First-principles data

At the HSE06 ΔSCF on r²SCAN geometries level, interstitial O next to Al-site Hf in alpha-aluminium oxide (charge +1, atom: O with 1 O at 1.43 Å and 3 Al at 1.87 to 1.99 Å, bonded to the defect's own O) (remark: such values missed their lab check) shows a change in oxygen 1s binding energy from its perfect-crystal value of 2.95 eV.
According to ωB97M-V//ωB97X-D3(BJ), gaseous Zr(OMe)4(PH3) (name: tetramethoxo(phosphine)zirconium) (remark: the ion is at best metastable) has a zirconium 4d content of the orbital containing the added electron in the relaxed negative ion of 35 %, a hydrogen 1s content of the orbital containing the added electron in the relaxed negative ion of 22 %, a phosphorus 3p content of the orbital containing the added electron in the relaxed negative ion of 16 %, a zirconium 5s content of the orbital containing the added electron in the relaxed negative ion of 6 %, an oxygen 2p content of the orbital containing the added electron in the relaxed negative ion of 5 % and a share of the attached electron's orbital in the relaxed anion not accounted for by the isolated atoms' occupied shells of 14 %.
At the r²SCAN ΔSCF level, Zn-site Ag in zinc(II) selenide (charge -1, atom: Se with 3 Zn at 2.40 Å and 1 Ag at 2.59 Å, 2.6 Å from the defect) (remark: such values missed their lab check, which had only other elements) shows a change in selenium 3d binding energy from its perfect-crystal value of -0.73 eV, a Se 3d BE shift due to initial-state effects, relative to the perfect lattice of -0.73 eV and a final-state term of the Se 3d CLS (referenced to the defect-free bulk) of 0.00 eV.
At the r²SCAN level, Mg-substituted Pbca Hf₀.₅Zr₀.₅O₂ (3.12% of cation sites) carrying both compensating (1.56%) and uncompensated (1.56%) vacancies on the O sublattice (no applied stress, one SQS realization with cell contents Zr₁₆Hf₁₅MgO₆₂) (remark: not checked against measurements) shows an energy difference from the polar Pca2_1 phase, E − E(Pca2_1) of -8.0 meV per formula unit.